Simulation summary

Formula & Case & Functional & Remark & Result \\
\hline
monolayer MoSe2 & etch step ClF3(g) → ClF2 (near the surface, with no covalent bond to it) + F (on 1 Se), where the ClF2 is held as an anion (ClF3 breaking its Cl-F bond), supercell cross-section 1.51 nm² & r2SCAN+rVV10 & not checked against measurements & activation energy Ea with respect to the adsorbed reactant state 0.23 eV; E(TS) − E(separated reactants) -0.21 eV; activation energy of the reverse reaction 0.70 eV \\
(10-10) α-quartz SiO2 bearing 7.6 vicinal OH groups per nm² & etch step (*O)3Si(OH) + H2O(g) + H2O(g) → (*O)2Si(OH)2 + *OH + H2O(g) (H2O breaking the Si-O back bond, with a second H2O as the proton's relay), supercell cross-section 1.31 nm² & HSE06-D3(BJ)//r2SCAN+rVV10 & r2SCAN+rVV10 missed its lab check on barriers; a lower path may exist & activation energy Ea with respect to the adsorbed reactant state 2.51 eV; E(TS) − E(separated reactants) 1.26 eV; reverse barrier from the adsorbed products 0.14 eV \\
H-saturated 3C-SiC(001) (2×1) surface & reaction SiH2Cl2(g) + H* → SiH2Cl* + HCl(g) (exchange with a surface group; the two bonds swap partners) at a surface Si atom, periodic surface cell, 1.52 nm² & HSE06-D3(BJ)//r2SCAN+rVV10 & not checked against measurements & energy barrier measured from the adsorbed state 2.56 eV; apparent activation energy (TS relative to the separated reactants) 2.13 eV; reverse barrier from the adsorbed products 1.65 eV; max(Ej − Ei) over all states i and later states j of the reaction path, including the desorbed state 2.56 eV \\
(111)-oriented germanium in which every top surface atom carries one H atom & etch step (*Ge)SiH2Cl + HF(g) + H2O(g) → *GeH + H2O(g) + SiH2ClF(g) (HF breaking the last Si-Ge back bond, with H2O as the proton's relay), supercell cross-section 1.25 nm² & HSE06-D3(BJ)//r2SCAN+rVV10 with a CCSD(T) cluster correction & r2SCAN+rVV10 missed its lab check on barriers & activation energy Ea with respect to the adsorbed reactant state 1.10 eV; E(TS) − E(separated reactants) 0.43 eV; reverse barrier from the adsorbed products 1.78 eV \\
NH2/NH-terminated β-Si3N4(0001) (6.0 NH2/nm², 6.0 NH/nm²) & etch step (*N)TiF3 + HCl(g) → *NH + TiClF3(g) (HCl breaking the last Ti-N back bond; once the site has reacted with 2 HF; Ti in place of the reacting Si atom; the site also has a dative bond to *NH; the site also has a dative bond to *NH2), supercell cross-section 1.50 nm² & RPBE//r2SCAN+rVV10 & r2SCAN+rVV10 missed its lab check on barriers; a higher saddle may lie on the way; a lower path may exist; a proton is already shared or passed in the adsorbed state; the reference surface relaxed to a lower form & activation energy Ea with respect to the adsorbed reactant state 3.80 eV \\
glassy HfSiO4 & reaction Si-O + CH3OH → Si-OCH3 + H-O of one molecule with one Si-O bond, one representative bond, r = 1.63 Å, attacked atom Si (neighbors O ×4), leaving atom O (neighbors Si ×1, Hf ×1, bond angle 137°) & r2SCAN+rVV10 & barely checked against measurements; a learned potential made the glass; other bonds change too; probably about 0.2 eV too low, to judge by coupled cluster on molecules; the search is unsure in glasses with a metal; the highest of 2 saddles; includes the molecule's move from another atom, where it may react more easily; the attacked bond doesn't fully break; a higher saddle may lie on the way & reaction barrier measured from the molecule's most stable state beside the bond 1.93 eV \\
adsorbate-free θ-phase TaN(0001) ending in Ta & etch step CH3F(g) → CH3 (on 3 Ta) + F (on 3 Ta) (CH3F breaking its C-F bond), 0.89 nm^2 surface supercell & rev-vdW-DF2//r2SCAN+rVV10 & not checked against measurements; a structure isn't fully relaxed; its electronic state is in doubt; the surface is metastable, as it has a lower form & energy barrier from the adsorbed state 0.54 eV; energy of the transition state relative to the isolated reactants 0.16 eV; Ea,rev 4.40 eV; effective activation energy Ea,eff (largest uphill climb from any state to a later one) 0.54 eV \\
bare germanium (001) wafer surface, 2×1 reconstructed & reaction SiHCl3(g) → SiCl3* + H* (dissociative adsorption; SiCl3 goes to the Sn atom and H to the Ge atom) at neighbouring atoms of two dimers in one row (bare Ge and bare Sn), periodic surface cell, 2.56 nm² & RPBE//r2SCAN+rVV10 & r2SCAN+rVV10 missed its lab check on barriers & energy barrier measured from the adsorbed state 0.70 eV; apparent activation energy (TS relative to the separated reactants) 0.97 eV; reverse reaction barrier 1.19 eV; maximum uphill energy along the reaction pathway, from any state to any later one 0.97 eV \\
bare Co(0001) surface & reaction NMe2* + H* → HNMe2 (ligand's removal by adsorbed hydrogen; following HNMe2 → NMe2* + H*), periodic surface cell, 0.84 nm² & r2SCAN+rVV10 & not checked against measurements & Ea 1.24 eV; reverse barrier from the adsorbed products 1.15 eV; max(Ej − Ei) over all states i and later states j of the reaction path, including the desorbed state 1.31 eV \\
(110)-oriented silicon in which every top surface atom carries one H atom & etch step (*Si)(*SiH)2Si(CH3) + HCl(g) → (*Si)(*SiH)SiCl(CH3) + *SiH2 (HCl breaking the Si-Si chain bond), supercell cross-section 1.25 nm² & r2SCAN+rVV10 & this method missed its lab check on barriers & activation energy Ea with respect to the adsorbed reactant state 1.79 eV; E(TS) − E(separated reactants) 1.63 eV; activation energy of the reverse reaction 0.40 eV; largest energy rise from any state to a later one on the reaction profile (overall barrier) 1.79 eV \\
GaF3(01-12) with one added GaF3 unit & ligand transfer F* + SiCl4 → Cl* + SiFCl3, which hands Cl to the added Ga atom (originally bonded to 6 F), 2.01 nm² cell & r2SCAN+rVV10 & this method missed its lab check on barriers; the barrier may be largely the molecule's release from another site & energy barrier from the adsorbed state 0.76 eV; energy of the transition state relative to the isolated reactants 0.04 eV; reverse barrier from the adsorbed products 0.33 eV \\
clean GaSb(110) & reaction AsH3(g) → AsH2* + H* (dissociative adsorption; AsH2 goes to the Ga atom and H to the Sb atom) at two bonded surface atoms (bare Ga and bare Sb), 1.58 nm² cell & HSE06-D3(BJ)//r2SCAN+rVV10 & r2SCAN+rVV10 missed its lab check on barriers & energy barrier measured from the adsorbed state 1.15 eV; apparent activation energy (TS relative to the separated reactants) 0.33 eV; reverse reaction barrier 0.71 eV \\
H/InN(0001), with the reaction site excluded from the H coverage & reaction H2(g) + Cl* → H* + HCl(g) (exchange with a surface group; the molecule's H atom bonds to the surface group's Cl atom, and the rest of the molecule stays on the surface) at a surface In atom, H on 3 of every 4 surface atoms, including a neighbouring In, 1.30 nm² slab cell & RPBE//r2SCAN+rVV10 & not checked against measurements; no saddle was found & energy barrier measured from the adsorbed state 1.11 eV \\
HfF4 (100) & ligand transfer F* + Al(C2H5)3 → C2H5* + AlF(C2H5)2, which hands C2H5 to a top Hf atom (originally bonded to 6 F), 1.52 nm^2 surface supercell & RPBE//r2SCAN+rVV10 & r2SCAN+rVV10 missed its lab check on barriers; a higher saddle may lie on the way & energy barrier from the adsorbed state 0.13 eV; energy of the transition state relative to the isolated reactants 0.34 eV; reverse barrier from the adsorbed products 0.51 eV; largest cumulative energy rise from any state to a later one on the reaction and desorption pathway 0.50 eV \\
amorphous As2Se3 & reaction As-Se + H2 → As-H + H-Se of one molecule with one As-Se bond, at the bond with the lowest transition state found & r2SCAN+rVV10 & barely checked against measurements; a learned potential made the glass; probably about 0.2 eV too low, to judge by coupled cluster on molecules & reaction barrier measured from the molecule's most stable state beside the bond 0.87 eV \\
bare anatase TiO2(001) & etch step *Ti + *OH + HBr(g) → *Ti-Br + H2O(g) (HBr turning OH into H2O; once the site has reacted with 1 HBr), 1.28 nm^2 surface supercell & r2SCAN+rVV10 & not checked against measurements; a barrierless path may exist; a higher saddle may lie on the way; no saddle was found; the surface is metastable, as it has a lower form & energy barrier from the start of the reaction path 1.10 eV \\